Calculated properties

At the r2SCAN+rVV10 on rev-vdW-DF2 geometries level, an ordered monolayer of the sulfonic acid C12H26O3S (R-SO3H → RSO3* + H*, R = dodecyl, H* on a surface anion) on clean h-La2O3(0001) surface (3.74 molecules per nm², 2 per cell) (remark: this kind of calculation missed its lab check; such changes were mostly too negative; includes a rearrangement of the surface) shows a surface-dipole contribution to the work function change on coating (vacuum-level step, no band bending) of -1.08 eV.
At the r2SCAN+rVV10//rev-vdW-DF2 level, the reaction Rh(EtCp)(cod)* → Rh(cyclo[C(CHCH3)CHCHCHCH])(cod)* + H* on Rh(111) precovered with 7.6 O per nm² (1.57 nm² cell, cod: 1,5-cyclooctadiene) (remark: the same calculation in rev-vdW-DF2 missed its lab check on clean surfaces' barriers; the layer has a lower arrangement that the search missed; the layer rearranges into a higher form than its reference, and a lower one may exist; the search may have missed a lower arrangement of the layer; the slab's lower magnetic state isn't used; it binds differently on the clean surface) shows a ΔE_a,app (covered − clean), with gas-phase reference states of 0.56 eV.
At the LAK on r2SCAN geometries level, an O atom (bonded to 3 In and 1 Ga; 3.78 Å from the defect) at an O vacancy holding two H (charge 0; as two H on metals; the missing O was bonded to 1 In and 2 Ga; nearest metals Ga at 2.0 Å, Ga at 2.1 Å, In at 2.4 Å, In at 2.9 Å and Ga at 3.6 Å) in non-crystalline In-Ga oxide of metal composition In:Ga = 2:1 (remark: such values missed their lab check; a learned potential made the glass) shows a ¹⁷O quadrupolar coupling constant C_Q of -2.64 MHz.
According to rev-vdW-DF2, the reaction Ni(Me-amd)2* → Ni(Me-amd)* + Me-amd* on Al/Ni-terminated NiAl(110) precovered with 12.2 Al per nm² (1.64 nm² cell, Me-amd: N,N'-dimethylacetamidinate) (remark: this method missed its lab check on clean surfaces' barriers; the barrier may be far too high, as the top wasn't joined to the reactant; no saddle, as the path falls straight to the products; further bonds break past the saddle) has a highest energy on the proposed pathway, relative to the vapor-phase reactant of -4.11 eV.
According to DFT-HSE06, interstitial vanadium in zincblende Si0.5Ge0.5 (an ordered alloy, charge 0, spin 1/2, about C3v symmetry, nucleus: V with 4 Si at 2.42 to 2.53 Å and 6 Ge at 2.78 to 2.85 Å, part of the defect and with the most spin) (remark: transition-metal guests' couplings missed their lab check; the ground state is unsure; the orbital term is left out, and may be large) has an isotropic ⁵¹V hyperfine coupling constant of -115 MHz and a b(⁵¹V) (A_∥ = a + 2b) of 34.0 MHz.
According to DFT-r2SCAN, the lanthanum–carbon complex (La(Hf)–C(O)) in ordered Hf0.5Zr0.5O2 in Pc (polar orthorhombic phase, Hf and Zr in alternate (001) planes, charge +1, at a 4-fold site of O, C1 symmetry, local vibrational mode: the only one) (remark: its lab check passed, but had no case like this) has a Δω_harm (¹²C→¹³C at defect C) of -22.2 cm^-1.
According to CCSD(T)//ωB97X-D3(BJ), the gas-phase dissociation SiF2(NHtBu) → SiF(NHtBu) + F (remark: not checked against measurements) has a bond dissociation energy D_0 of 4.51 eV.
At the r2SCAN on r2SCAN+rVV10 geometries level, a surface O atom (bonded to 2 Al, and to Zn of the adsorbate; level with the adsorbate-free surface's top heavy atom; one of 2 alike) beside the adsorbed product of the step O-H* + O-ZnEt* → (O)2Zn* + C2H6 (earlier: ZnEt2 binds at O-H and loses Et as C2H6) on α-Al2O3 (0001) (hydroxylated, bridging OH: 15.3 nm⁻²) (coverage 0.73 per nm²) (remark: the product may have lower forms) shows a net Bader charge of the oxygen atom in the ground state of -1.48 e, a net Bader charge of the core-ionized oxygen atom, core-hole charge included of -0.86 e and a highest minus lowest initial-state O 1s core-level shift (CLS) among like atoms of 0.26 eV.
At the HSE06 on r2SCAN+rVV10 geometries level, the 16-formula-unit cell of α-PbO2-phase TiO2 containing 1 La and 1 Sb in place of Ti atoms (lowest arrangement found, stress-free, space group P1) (remark: not checked against measurements; the α-PbO2-type cell is partly reconstructed; the α-PbO2-type cell's phonons weren't tested) shows a calculated energy band gap of 4.0 eV.
At the RPBE on rescaled r2SCAN geometries level, the Co-C pair (Co on Cu's site and interstitial C) in Cu in Fm-3m (108-site supercell) (remark: not checked against measurements; the functionals find different magnetic states; only an order of magnitude, with no vibrational entropy) shows a log10 of the equilibrium association constant K = [XY]/([X][Y]) in dilute solution at 100 °C (pair and free-solute concentrations per host atom) of 12.7 and a log10 of the equilibrium association constant K = [XY]/([X][Y]) in dilute solution at 400 °C (pair and free-solute concentrations per host atom) of 7.4.
At the RPBE level, RuSi (ruthenium monosilicide) in Pm-3m (in biaxial tension in (100), equal strains in the plane, free along its normal) (remark: not checked against measurements; in r2SCAN an instability sets in before the peak) shows an ideal biaxial strength (first maximum of the true stress) of 36.9 GPa and a biaxial engineering strain ε_peak corresponding to the peak stress of 14 %.
At the DFT-r2SCAN level, one impact of a neutral 25 eV Ar atom on hydroxylated monoclinic HfO2(001), with 7.6 bridging OH per nm², after adding 7.6 HF per nm² (incident along the normal, aimed at a point 0.1 Å from the highest Hf atom, on a line that passes 0.70 Å from F at the top and 1.99 Å from H at the top, slab at 0 K, at the moment of the greatest force on the projectile) (remark: not checked against measurements; one trajectory, not a mean) shows a potential energy with respect to the substrate at rest and the projectile at infinite separation of 7.50 eV.
According to DD-RSH-CAM, erbium incorporated on the zinc sublattice (Er(Zn)) in ordered Mg0.125Zn0.875Se in F-43m (an ordered alloy, on the 4b site with 4 Se neighbours at a mean 2.47 Å) (remark: this method missed its lab check) has a highest stable charge state of 1 e and a lowest stable net charge of 0.00 e.
According to DFT-HSE06, Co on Ti's site in tetragonal SrTiO3 in I4/mcm (charge +1, spin 1, about C1 symmetry, nucleus: O with 1 Co at 1.75 Å, 1 Ti at 2.27 Å and 4 Sr at 2.66 to 2.83 Å, 1.75 Å from the atom with the most spin) (remark: a lower, rearranged state exists; some of the distortion may be the host's own) has a site-projected net spin of p character (PAW sphere) of 0.225 electrons.
At the r2SCAN+rVV10//rev-vdW-DF2 level, the reaction Si2Cl6* → 2 SiCl3* on Si-terminated C54-TiSi2(111) precovered with 3.7 CH3CH(CH3)O per nm² (1.36 nm² cell) (remark: the same calculation in rev-vdW-DF2 missed its lab check on clean surfaces' barriers; the surface itself rearranges; the barrier may be too high, as the path starts above the reactants' lowest state; the layer rearranges into a higher form than its reference, and a lower one may exist; only an estimate, as no saddle converged) shows an E_a from the adsorbed reactant of 2.05 eV.
According to r2SCAN ΔSCF on r2SCAN+rVV10 geometries, a C atom (bonded to 3 H and C) of intact adsorbed Si(nPr)(OMe)3 on clean (100) surface of TiN (coverage 0.56 per nm²) (remark: not checked against measurements) has an initial-state part of the C 1s shift (relative to C bonded to 3 H and C in gaseous Si(nPr)(OMe)3, after adding the adsorbate-free surface's work function) of 0.28 eV.
At the binary-encounter-Bethe (BEB) theory on G0W0 levels//ωB97X-D3(BJ) level, gaseous GaH3(OH2) (name: aquatrihydridogallium) (remark: this method missed its lab check) shows a maximum total ionisation cross section by electron impact of 7.05 Å².
According to LAK on r2SCAN geometries, an O atom (bonded to 4 Zn at 1.95 to 2.06 Å) (the lower in coupling of 2 such) in non-crystalline Ga-Zn oxide of metal composition Ga:Zn = 1:5 (defect-free, quenched sample 6) (remark: such values missed their lab check; a learned potential made the glass) has a ¹⁷O quadrupolar coupling constant C_Q of -1.57 MHz.
According to DFT-r2SCAN, an O atom (bonded to 3 Ga; to 3 Ga and 1 Zn without the defect; 2.78 Å from the defect) at an O vacancy (charge 0; the missing O was bonded to 3 Ga and 1 Zn; nearest metals Ga at 1.6 Å, Ga at 1.8 Å, Ga at 2.1 Å, Zn at 2.7 Å and Ga at 3.5 Å) in non-crystalline Ga-Zn oxide of metal composition Ga:Zn = 5:1 (remark: such values missed their lab check; a learned potential made the glass) has a ¹⁷O quadrupolar coupling constant C_Q of 3.78 MHz and a quadrupole asymmetry parameter η of 0.45.
At the r2SCAN with a full core hole level, an O atom (neighbours Ga at 1.86 Å (which has 4 O), In at 2.13 Å (4 O), In at 2.19 Å (5 O); 1.49 Å from the defect) at an O vacancy (charge +2; the missing O was bonded to 2 In and 1 Ga; nearest metals Ga at 1.8 Å, In at 2.4 Å, In at 2.6 Å, Zn at 3.2 Å and In at 3.5 Å) in amorphous In-Ga-Zn oxide (In:Ga:Zn = 5:1:6) (remark: such values missed their lab check; a learned potential made the glass) shows an O K-edge NEXAFS onset shift referenced to the same atom without the defect of 0.29 eV and a change in oxygen K-edge X-ray absorption centroid energy from that of the same atom without the defect of -0.30 eV.
At the r2SCAN-D4/SMD//B3LYP-D4 level, the HF + SiH2(OH)(GeH3) reaction yielding SiH2F(GeH3) + H2O in water (undissociated molecules at 1 mol/L in pure water, no explicit solvent) (remark: checked against only a few measurements; the continuum hydrates HF too weakly) shows a free-energy change ΔG from reactants to products at 25 °C of -32.2 kJ/mol.
At the level of a mean-field microkinetic model on rev-vdW-DF2 (worse than guessing on published processes), Ni2Al3 ALD (thermal, substrate: Al-terminated Ni2Al3(10-11), pulse 1: NiCl2, pulse 2: AlH3(N(CH3)3)) (doses: 10 Pa for 2 s then 100 Pa for 10 s, with 5 s purges) (remark: this model missed its lab check; growth may be false or begin too cold, as the functionals may put it too far downhill; growth from the precursor alone may be false; some by-products' volatility is assumed; by-products leave only because the model's crowding weakens their binding; unlimited, CVD-like growth from an endless supply of gas, off the film's composition, with solid NiCl2 favoured; the amount may depend on the film's assumed reach; the co-reactant alone keeps depositing its own metal) shows a net growth per cycle (GPC) of Al at 300 °C of 1.2e+07 atoms/nm² and a net growth per cycle (GPC) of Ni at 300 °C of 35 atoms/nm².
At the r2SCAN ΔSCF on r2SCAN+rVV10 geometries level, an F atom (in C5HF6O2; bonded to C; 1.6 Å above the adsorbate-free surface's top heavy atom; one of 2 alike) of reacted hexafluoroacetylacetone (enol) (split into C5HF6O2 (on Y) and H (on O)) on bixbyite Y2O3(111) fluorinated to 3.1 bridge-bonded F atoms nm⁻² (coverage 0.52 per nm²) (remark: not checked against measurements; other products may be lower) shows a core-level F 1s binding-energy shift (relative to F bonded to C in gaseous Hhfac, F-C 1.35 Å) of -0.83 eV, an initial-state part of the F 1s shift (relative to F bonded to C in gaseous Hhfac, F-C 1.35 Å) of 0.16 eV and a final-state (screening) part of the F 1s shift (relative to F bonded to C in gaseous Hhfac, F-C 1.35 Å) of -0.99 eV.
According to LAK on r2SCAN geometries, P-4m2 GaAlAs2 with 3.4×10²⁰ Mg atoms/cm³ occupying 3.12% of the Al positions (ordered alloy, periodic array of neutral dopants, at the undoped r2SCAN lattice, no spin-orbit coupling) (remark: the same calculation in HSE06 missed its lab check) has a Moss–Burstein shift from rigid-band doping of the pure host to the same hole concentration of 0.153 eV, a rigid-band m*_opt of the dopant-free host at matched hole concentration of 0.483 m_e and an unscreened intraband plasma energy ħω_p of the dopant-free host with the Fermi level rigidly shifted to the same hole density of 0.988 eV.